Calculated properties

compound, space group, system, expt., theory, result
AlBN2, Pmc21, "(010) surface, 20.1 Å film", -, PET-OMat-S (machine-learned potential), surface energy σ 2.75 J/m²
beta-FeB, Pnma, -, "saturation moment per atom = 0.56 μB (FeB type, bulk magnetic measurements)", PBE, net magnetization 0.57 μB/atom